SevenNet-l3i5+D3(BJ) (machine-learned potential) run on Cl2O2Te (Fdd2) finished: ΔEf = -0.45 eV per atom
r2SCAN+D3(BJ) run on C5H3Cl2HgI2N (C2/c) finished: calculated electronic band gap = 2.55 eV